Simulation summary

r2SCAN predicts that a Ga atom (neighbours O at 1.80, 1.83 and 1.90 Å; H at 1.64 Å; nearest metal Zn at 3.07 Å; 1.64 Å from the defect) at an O vacancy holding two H (charge +2; as one H on metal and a hydroxyl; the missing O was bonded to 2 Ga and 1 Zn; nearest metals Ga at 1.8 Å, Zn at 1.9 Å, Ga at 2.4 Å, In at 2.8 Å and Zn at 3.6 Å) in a-InGaZnO4 cooled at a rate of 270 × 10¹² K/s (remark: such values missed their lab check; a learned potential made the glass; includes a lasting rearrangement of the glass) has a ⁷¹Ga quadrupolar coupling constant C_Q of -16.8 MHz and a ηQ of 0.14.